When Hf2MgSc [P4mm, #99] is calculated with r2SCAN meta-GGA, the PDOS(EF) of scandium 3d orbitals per eV per atom of Sc is 0.92 and the PDOS(EF) of hafnium 5d orbitals per eV per atom of Hf is 0.67.

We ran r2SCAN meta-GGA on Zn3ScLa2 [P6_3/mmc, #194] and found that its PDOS(EF) of lanthanum 5d orbitals per eV per atom of La is 1.24, its PDOS(EF) of lanthanum 4f orbitals per eV per atom of La is 0.12, its PDOS(EF) of scandium 3d orbitals per eV per atom of Sc is 1.35 and its PDOS(EF) of zinc 3d orbitals per eV per atom of Zn is 0.012.